Relaxed structures from a DFT study of these cases:
- a bilayer of α-In2Se3-type Ga2Te3 (fourfold side down) in AbBcA BcCaB stacking; sites lettered from the bottom, anions in capitals
- a bilayer of α-In2Se3-type Ga2Te3 (fourfold side down) in AbBcA CaAbC stacking; sites lettered from the bottom, anions in capitals
- a bilayer of α-In2Se3-type Ga2Te3 (fourfold side down) midway between AbBcA BcCaB and AbBcA CaAbC stacking; sites lettered from the bottom, anions in capitals
- a bilayer of α-In2Se3-type Ga2Te3 (fourfold side down) in AbBcA AbBcA stacking; sites lettered from the bottom, anions in capitals
- a bilayer of α-In2Se3-type Ga2Te3 (fourfold side down) sliding from AbBcA BcCaB to AbBcA CaAbC stacking; sites lettered from the bottom, anions in capitals
- a bilayer of α-In2Se3-type Ga2Te3 (fourfold side down) with its upper layer shifted 5/12 of the cell's long diagonal from AbBcA AbBcA stacking; sites lettered from the bottom, anions in capitals
- a bilayer of α-In2Se3-type Ga2Te3 (fourfold side down) with its upper layer shifted 5/6 of the cell's long diagonal from AbBcA AbBcA stacking; sites lettered from the bottom, anions in capitals

They can include metastable forms, forms that only their symmetry keeps from distorting, and reference structures, such as a clean host or a free molecule. Many lattices were held, and may come from another functional.

A free-standing sheet (4 Ga and 6 Te atoms), relaxed in r2SCAN+rVV10:
10
Lattice="3.5448 -2.0466 0 3.5448 2.0466 0 0 0 31" pbc="T T F"
Te 0 0 6.49
Ga 2.363 0 7.732
Te 2.363 0 10.279
Ga 4.726 0 11.99
Te 0 0 13.377
Te 0 0 17.623
Ga 2.363 0 18.863
Te 2.363 0 21.414
Ga 4.726 0 23.132
Te 0 0 24.516

A free-standing sheet (4 Ga and 6 Te atoms), relaxed in r2SCAN+rVV10 with the layers' lateral shift held:
10
Lattice="3.5448 -2.0466 0 3.5448 2.0466 0 0 0 31" pbc="T T F"
Te 1.102 0 6.651
Ga 3.512 0 7.903
Te 2.415 0 10.184
Ga 3.595 0 12.454
Te 5.918 0 13.722
Te 2.287 0 17.368
Ga 4.702 0 18.622
Te 3.596 0 20.9
Ga 4.772 0 23.172
Te 0.003 0 24.438

A free-standing sheet (4 Ga and 6 Te atoms), relaxed in r2SCAN+rVV10:
10
Lattice="3.5448 -2.0466 0 3.5448 2.0466 0 0 0 31" pbc="T T F"
Te 0 0 6.906
Ga 2.363 0 8.148
Te 2.363 0 10.695
Ga 4.726 0 12.405
Te 0 0 13.793
Te 2.363 0 17.207
Ga 4.726 0 18.444
Te 4.726 0 20.998
Ga 0 0 22.716
Te 2.363 0 24.103

A free-standing sheet (4 Ga and 6 Te atoms), relaxed in r2SCAN+rVV10 with the layers' lateral shift held:
10
Lattice="3.5448 -2.0466 0 3.5448 2.0466 0 0 0 31" pbc="T T F"
Te 6.877 0 6.899
Ga 2.152 0 8.14
Te 2.372 0 10.676
Ga 4.939 0 12.411
Te 0.202 0 13.793
Te 2.677 0 17.206
Ga 5.042 0 18.441
Te 5.314 0 20.978
Ga 0.882 0 22.748
Te 3.218 0 24.123

A free-standing sheet (4 Ga and 6 Te atoms), relaxed in r2SCAN+rVV10 with the layers' lateral shift held:
10
Lattice="3.5448 -2.0466 0 3.5448 2.0466 0 0 0 31" pbc="T T F"
Te 7.054 0 6.876
Ga 2.328 0 8.118
Te 2.36 0 10.665
Ga 4.764 0 12.368
Te 0.037 0 13.76
Te 4.652 0 17.186
Ga 7.062 0 18.432
Te 5.964 0 20.73
Ga 0.044 0 23.008
Te 2.365 0 24.274

A free-standing sheet (4 Ga and 6 Te atoms), relaxed in r2SCAN+rVV10 with the layers' lateral shift held:
10
Lattice="3.5448 -2.0466 0 3.5448 2.0466 0 0 0 31" pbc="T T F"
Te 6.919 0 6.846
Ga 2.195 0 8.087
Te 2.364 0 10.628
Ga 4.895 0 12.348
Te 0.168 0 13.735
Te 5.213 0 17.216
Ga 0.538 0 18.461
Te 6.551 0 20.767
Ga 0.665 0 23.029
Te 2.985 0 24.297

A free-standing sheet (4 Ga and 6 Te atoms), relaxed in r2SCAN+rVV10:
10
Lattice="3.5448 -2.0466 0 3.5448 2.0466 0 0 0 31" pbc="T T F"
Te 0 0 6.871
Ga 2.363 0 8.114
Te 2.363 0 10.661
Ga 4.726 0 12.367
Te 0 0 13.756
Te 4.726 0 17.242
Ga 0 0 18.48
Te 0 0 21.034
Ga 2.363 0 22.751
Te 4.726 0 24.138

A free-standing sheet (4 Ga and 6 Te atoms), relaxed in r2SCAN+rVV10 with the layers' lateral shift held:
10
Lattice="3.5448 -2.0466 0 3.5448 2.0466 0 0 0 31" pbc="T T F"
Te 6.803 0 6.819
Ga 2.078 0 8.059
Te 2.376 0 10.586
Ga 5.014 0 12.338
Te 0.271 0 13.718
Te 5.452 0 17.289
Ga 0.728 0 18.525
Te 1.223 0 21.027
Ga 4.006 0 22.841
Te 6.315 0 24.212

A free-standing sheet (4 Ga and 6 Te atoms), relaxed in rev-vdW-DF2:
10
Lattice="3.5668 -2.0593 0 3.5668 2.0593 0 0 0 32" pbc="T T F"
Te 0 0 6.976
Ga 2.378 0 8.241
Te 2.378 0 10.817
Ga 4.756 0 12.529
Te 0 0 13.939
Te 0 0 18.061
Ga 2.378 0 19.324
Te 2.378 0 21.906
Ga 4.756 0 23.627
Te 0 0 25.032

A free-standing sheet (4 Ga and 6 Te atoms), relaxed in rev-vdW-DF2 with the layers' lateral shift held:
10
Lattice="3.5668 -2.0593 0 3.5668 2.0593 0 0 0 32" pbc="T T F"
Te 1.116 0 7.174
Ga 3.55 0 8.449
Te 2.395 0 10.733
Ga 3.624 0 13.017
Te 5.961 0 14.314
Te 2.359 0 17.788
Ga 4.807 0 19.072
Te 3.587 0 21.329
Ga 4.75 0 23.644
Te 7.086 0 24.931

A free-standing sheet (4 Ga and 6 Te atoms), relaxed in rev-vdW-DF2:
10
Lattice="3.5668 -2.0593 0 3.5668 2.0593 0 0 0 32" pbc="T T F"
Te 0 0 7.44
Ga 2.378 0 8.705
Te 2.378 0 11.283
Ga 4.756 0 12.992
Te 0 0 14.406
Te 2.378 0 17.589
Ga 4.756 0 18.849
Te 4.756 0 21.439
Ga 0 0 23.168
Te 2.378 0 24.58

A free-standing sheet (4 Ga and 6 Te atoms), relaxed in rev-vdW-DF2 with the layers' lateral shift held:
10
Lattice="3.5668 -2.0593 0 3.5668 2.0593 0 0 0 32" pbc="T T F"
Te 6.948 0 7.429
Ga 2.192 0 8.693
Te 2.403 0 11.26
Ga 4.931 0 12.988
Te 0.172 0 14.398
Te 2.631 0 17.589
Ga 5.01 0 18.848
Te 5.337 0 21.413
Ga 0.959 0 23.222
Te 3.303 0 24.612

A free-standing sheet (4 Ga and 6 Te atoms), relaxed in rev-vdW-DF2 with the layers' lateral shift held:
10
Lattice="3.5668 -2.0593 0 3.5668 2.0593 0 0 0 32" pbc="T T F"
Te 6.786 0 7.382
Ga 2.029 0 8.645
Te 2.427 0 11.188
Ga 5.088 0 12.953
Te 0.316 0 14.356
Te 3.135 0 17.651
Ga 5.517 0 18.911
Te 5.99 0 21.449
Ga 1.619 0 23.263
Te 3.951 0 24.654

A free-standing sheet (4 Ga and 6 Te atoms), relaxed in rev-vdW-DF2 with the layers' lateral shift held:
10
Lattice="3.5668 -2.0593 0 3.5668 2.0593 0 0 0 32" pbc="T T F"
Te 6.895 0 7.358
Ga 2.14 0 8.622
Te 2.403 0 11.185
Ga 4.985 0 12.919
Te 0.222 0 14.328
Te 5.259 0 17.639
Ga 0.562 0 18.912
Te 6.553 0 21.219
Ga 0.672 0 23.488
Te 3.005 0 24.781

A free-standing sheet (4 Ga and 6 Te atoms), relaxed in rev-vdW-DF2:
10
Lattice="3.5668 -2.0593 0 3.5668 2.0593 0 0 0 32" pbc="T T F"
Te 0 0 7.384
Ga 2.378 0 8.649
Te 2.378 0 11.227
Ga 4.756 0 12.93
Te 0 0 14.345
Te 4.756 0 17.648
Ga 0 0 18.909
Te 0 0 21.5
Ga 2.378 0 23.224
Te 4.756 0 24.635

A free-standing sheet (4 Ga and 6 Te atoms), relaxed in rev-vdW-DF2 with the layers' lateral shift held:
10
Lattice="3.5668 -2.0593 0 3.5668 2.0593 0 0 0 32" pbc="T T F"
Te 6.775 0 7.328
Ga 2.017 0 8.591
Te 2.427 0 11.131
Ga 5.101 0 12.9
Te 0.324 0 14.302
Te 5.448 0 17.71
Ga 0.691 0 18.972
Te 1.262 0 21.49
Ga 4.055 0 23.318
Te 6.379 0 24.71

A free-standing sheet (4 Ga and 6 Te atoms), relaxed in optB86b-vdW:
10
Lattice="3.5587 -2.0546 0 3.5587 2.0546 0 0 0 32" pbc="T T F"
Te 0 0 6.983
Ga 2.372 0 8.249
Te 2.372 0 10.822
Ga 4.745 0 12.532
Te 0 0 13.942
Te 0 0 18.058
Ga 2.372 0 19.323
Te 2.372 0 21.902
Ga 4.745 0 23.619
Te 0 0 25.025

A free-standing sheet (4 Ga and 6 Te atoms), relaxed in optB86b-vdW with the layers' lateral shift held:
10
Lattice="3.5587 -2.0546 0 3.5587 2.0546 0 0 0 32" pbc="T T F"
Te 1.102 0 7.191
Ga 3.532 0 8.468
Te 2.38 0 10.749
Ga 3.631 0 13.019
Te 5.962 0 14.318
Te 2.347 0 17.783
Ga 4.79 0 19.068
Te 3.57 0 21.322
Ga 4.751 0 23.624
Te 7.08 0 24.913

A free-standing sheet (4 Ga and 6 Te atoms), relaxed in optB86b-vdW:
10
Lattice="3.5587 -2.0546 0 3.5587 2.0546 0 0 0 32" pbc="T T F"
Te 0 0 7.447
Ga 2.372 0 8.714
Te 2.372 0 11.288
Ga 4.745 0 12.994
Te 0 0 14.408
Te 2.372 0 17.588
Ga 4.745 0 18.849
Te 4.745 0 21.435
Ga 0 0 23.16
Te 2.372 0 24.572

A free-standing sheet (4 Ga and 6 Te atoms), relaxed in optB86b-vdW with the layers' lateral shift held:
10
Lattice="3.5587 -2.0546 0 3.5587 2.0546 0 0 0 32" pbc="T T F"
Te 6.931 0 7.435
Ga 2.186 0 8.7
Te 2.398 0 11.264
Ga 4.92 0 12.988
Te 0.172 0 14.398
Te 2.628 0 17.593
Ga 5.001 0 18.853
Te 5.341 0 21.412
Ga 0.944 0 23.21
Te 3.285 0 24.602

A free-standing sheet (4 Ga and 6 Te atoms), relaxed in optB86b-vdW with the layers' lateral shift held:
10
Lattice="3.5587 -2.0546 0 3.5587 2.0546 0 0 0 32" pbc="T T F"
Te 6.771 0 7.39
Ga 2.024 0 8.655
Te 2.428 0 11.193
Ga 5.072 0 12.953
Te 0.312 0 14.356
Te 3.125 0 17.652
Ga 5.501 0 18.914
Te 5.99 0 21.446
Ga 1.611 0 23.251
Te 3.938 0 24.645

A free-standing sheet (4 Ga and 6 Te atoms), relaxed in optB86b-vdW with the layers' lateral shift held:
10
Lattice="3.5587 -2.0546 0 3.5587 2.0546 0 0 0 32" pbc="T T F"
Te 6.882 0 7.369
Ga 2.137 0 8.635
Te 2.404 0 11.193
Ga 4.968 0 12.922
Te 0.217 0 14.332
Te 5.236 0 17.637
Ga 0.55 0 18.911
Te 6.53 0 21.217
Ga 0.686 0 23.472
Te 3.013 0 24.768

A free-standing sheet (4 Ga and 6 Te atoms), relaxed in optB86b-vdW:
10
Lattice="3.5587 -2.0546 0 3.5587 2.0546 0 0 0 32" pbc="T T F"
Te 0 0 7.389
Ga 2.372 0 8.656
Te 2.372 0 11.23
Ga 4.745 0 12.931
Te 0 0 14.346
Te 4.745 0 17.648
Ga 0 0 18.911
Te 0 0 21.497
Ga 2.372 0 23.218
Te 4.745 0 24.63

A free-standing sheet (4 Ga and 6 Te atoms), relaxed in optB86b-vdW with the layers' lateral shift held:
10
Lattice="3.5587 -2.0546 0 3.5587 2.0546 0 0 0 32" pbc="T T F"
Te 6.763 0 7.34
Ga 2.015 0 8.604
Te 2.427 0 11.142
Ga 5.083 0 12.904
Te 0.319 0 14.307
Te 5.421 0 17.709
Ga 0.674 0 18.972
Te 1.277 0 21.48
Ga 4.052 0 23.301
Te 6.369 0 24.695

A free-standing sheet (4 Ga and 6 Te atoms), relaxed in LDA:
10
Lattice="3.4968 -2.0189 0 3.4968 2.0189 0 0 0 31" pbc="T T F"
Te 0 0 6.629
Ga 2.331 0 7.873
Te 2.331 0 10.407
Ga 4.662 0 12.079
Te 0 0 13.469
Te 0 0 17.53
Ga 2.331 0 18.772
Te 2.331 0 21.314
Ga 4.662 0 22.995
Te 0 0 24.381

A free-standing sheet (4 Ga and 6 Te atoms), relaxed in LDA with the layers' lateral shift held:
10
Lattice="3.4968 -2.0189 0 3.4968 2.0189 0 0 0 31" pbc="T T F"
Te 0.065 0 7.146
Ga 2.396 0 8.389
Te 2.325 0 10.925
Ga 4.606 0 12.59
Te 6.927 0 13.992
Te 2.325 0 16.981
Ga 4.716 0 18.243
Te 3.487 0 20.464
Ga 4.664 0 22.725
Te 6.955 0 23.993

A free-standing sheet (4 Ga and 6 Te atoms), relaxed in LDA:
10
Lattice="3.4968 -2.0189 0 3.4968 2.0189 0 0 0 31" pbc="T T F"
Te 0 0 7.142
Ga 2.331 0 8.386
Te 2.331 0 10.923
Ga 4.662 0 12.589
Te 0 0 13.988
Te 2.331 0 17.004
Ga 4.662 0 18.245
Te 4.662 0 20.797
Ga 0 0 22.488
Te 2.331 0 23.886

A free-standing sheet (4 Ga and 6 Te atoms), relaxed in LDA with the layers' lateral shift held:
10
Lattice="3.4968 -2.0189 0 3.4968 2.0189 0 0 0 31" pbc="T T F"
Te 6.85 0 7.123
Ga 2.188 0 8.366
Te 2.357 0 10.896
Ga 4.789 0 12.571
Te 0.133 0 13.968
Te 2.629 0 17.014
Ga 4.964 0 18.254
Te 5.217 0 20.79
Ga 0.89 0 22.548
Te 3.201 0 23.919

A free-standing sheet (4 Ga and 6 Te atoms), relaxed in LDA with the layers' lateral shift held:
10
Lattice="3.4968 -2.0189 0 3.4968 2.0189 0 0 0 31" pbc="T T F"
Te 0.029 0 7.09
Ga 2.36 0 8.334
Te 2.32 0 10.871
Ga 4.638 0 12.529
Te 6.972 0 13.931
Te 4.626 0 17.033
Ga 0.021 0 18.294
Te 5.823 0 20.535
Ga 0.032 0 22.781
Te 2.32 0 24.05

A free-standing sheet (4 Ga and 6 Te atoms), relaxed in LDA with the layers' lateral shift held:
10
Lattice="3.4968 -2.0189 0 3.4968 2.0189 0 0 0 31" pbc="T T F"
Te 6.853 0 7.062
Ga 2.192 0 8.305
Te 2.348 0 10.837
Ga 4.791 0 12.507
Te 0.134 0 13.904
Te 5.092 0 17.065
Ga 0.48 0 18.316
Te 6.395 0 20.61
Ga 0.741 0 22.782
Te 3.027 0 24.059

A free-standing sheet (4 Ga and 6 Te atoms), relaxed in LDA:
10
Lattice="3.4968 -2.0189 0 3.4968 2.0189 0 0 0 31" pbc="T T F"
Te 0 0 7.078
Ga 2.331 0 8.322
Te 2.331 0 10.859
Ga 4.662 0 12.523
Te 0 0 13.924
Te 4.662 0 17.068
Ga 0 0 18.311
Te 0 0 20.864
Ga 2.331 0 22.551
Te 4.662 0 23.948

A free-standing sheet (4 Ga and 6 Te atoms), relaxed in LDA with the layers' lateral shift held:
10
Lattice="3.4968 -2.0189 0 3.4968 2.0189 0 0 0 31" pbc="T T F"
Te 6.73 0 7.005
Ga 2.068 0 8.248
Te 2.381 0 10.763
Ga 4.901 0 12.458
Te 0.238 0 13.849
Te 5.384 0 17.148
Ga 0.725 0 18.389
Te 1.211 0 20.887
Ga 3.937 0 22.666
Te 6.227 0 24.036

A free-standing sheet (4 Ga and 6 Te atoms), relaxed in r2SCAN+rVV10 with the layers' lateral shift held:
10
Lattice="3.5448 -2.0466 0 3.5448 2.0466 0 0 0 31" pbc="T T F"
Te 3.569 1.865 6.784
Ga 2.386 -0.18 8.025
Te 2.369 0.001 10.565
Ga 4.696 0.18 12.29
Te 3.521 -1.866 13.675
Te 4.639 0.286 17.14
Ga 3.497 -1.773 18.391
Te 2.486 -1.155 20.656
Ga 3.569 -1.498 22.942
Te 2.35 0.559 24.2
